third transition state in the aqueous cleavage of the Si-O bond of Si(CH2CH2CF3)(OH)2-OSiH3 (a cluster model of a low-k film or a silane's monolayer) by HF with H3O⁺, 3 further explicit waters, etchant at 1 mol/L, its parts already together, associative path; at this point: H transfer by ωB97M-V/SMD//B3LYP-D4 → Wiberg bond order (WBO) of the silicon–oxygen bond to the leaving group 0.34, IAO partial charge of the central Si 1.85 e, leaving O atom charge (IAO) -0.85 e